DFT results

compound	symmetry	functional	result
ordered Zr0.5Ti0.5S2	C2/m	r²SCAN+rVV10	mh* normal to the bc plane 0.28 m_0; b-axis hole effective mass 2.3 m_0; m*h,∥c 2.3 m_0
ordered Hf0.5Ti0.5O2	P2/c	DFT (r2SCAN)	b-axis hole effective mass 1.8 m_0; effective mass of holes at 38° to the c-axis 2.0 m_0; effective mass of holes at 38° to the bc-plane normal 4.5 m_0
Y2Ti3O9	Pnma	DFT (r2SCAN)	m*h,∥c 1.3 m_0; mh* along a 14 m_0; b-axis hole effective mass 16 m_0
Na3WF8	C2/c	r²SCAN+U	hole mass 2° off [101] 6.4 m_0; b-axis hole effective mass 19 m_0
2H-NbS2	P63/mmc	r²SCAN+rVV10	basal-plane hole effective mass 2.8 m_0; m*h,∥c 2.7 m_0
AgBi2S3F	P21/m	DFT (r2SCAN)	b-axis hole effective mass 0.46 m_0; mh* along a 0.57 m_0; mh* (⊥ ab plane) 2.7 m_0
Rb2CdP2O6	R-3m	DFT (r2SCAN)	basal-plane hole effective mass 2.0 m_0; m*h,∥c 0.78 m_0
Ba2SnP2	P21/c	r²SCAN+rVV10	b-axis hole effective mass 0.80 m_0; effective mass of holes at 14° to the bc-plane normal 0.85 m_0; effective mass of holes at 14° to the c-axis 1.1 m_0
BaCeAgSeS2	Cmcm	r²SCAN+rVV10	mh* along a 48 m_0
YAgSeS	Cmm2	DFT (r2SCAN)	b-axis hole effective mass 0.57 m_0; m*h,∥c 0.65 m_0; mh* along a 0.69 m_0
ZnTiMo(PO4)3	R3c	r²SCAN+U	m*h,∥c 43 m_0
Mn2VO3(PO4)	Cm	r²SCAN+U	hole effective mass mh* at 14° from the (001) normal 1.6 m_0; b-axis hole effective mass 2.3 m_0; hole eff. mass (14° from a) 4.5 m_0
RaNp(PO4)2	C2/c	DFT (r2SCAN)	b-axis hole effective mass 10 m_0
Cd3SeS2	Fdd2	r²SCAN+rVV10	mh* along a 0.73 m_0; m*h,∥c 0.86 m_0; b-axis hole effective mass 0.99 m_0
SnGe2Br6	P-3m1	r²SCAN+rVV10	basal-plane hole effective mass 3.9 m_0; m*h,∥c 32 m_0
Rb2ReO2F4	Cmc21	DFT (r2SCAN)	mh* along a 49 m_0
MoO3	Cmcm	r²SCAN+rVV10	mh* along a 1.1 m_0; m*h,∥c 1.1 m_0
BeAl2SiN4	I-42m	DFT (r2SCAN)	basal-plane hole effective mass 1.3 m_0; m*h,∥c 1.4 m_0
Rb3Sm(BO3)2	P-3m1	DFT (r2SCAN)	basal-plane hole effective mass 1.7 m_0
MnIn2CrO6	P1	r²SCAN+U	hole effective mass at 3° from the normal to the ac plane 1.7 m_0; effective mass of holes at 5° to the c-axis 4.3 m_0; hole eff. mass (5° from a) 22 m_0
YMgTiS4	Imma	DFT (r2SCAN)	mh* along a 2.8 m_0; b-axis hole effective mass 4.6 m_0; m*h,∥c 7.3 m_0
MgSe2O7	P-1	DFT (r2SCAN)	hole mass 24° off [1−10] 7.4 m_0; hole mass 12° off [111] 13 m_0; hole mass 9° off [11−1] 17 m_0
Ba2MgAs2	P21/c	r²SCAN+rVV10	hole mass 8° off [101] 1.0 m_0; b-axis hole effective mass 1.8 m_0; hole mass 18° off [10−1] 3.1 m_0
SrIn4S7	Pmmn	r²SCAN+rVV10	mh* along a 0.61 m_0; m*h,∥c 2.2 m_0; b-axis hole effective mass 3.9 m_0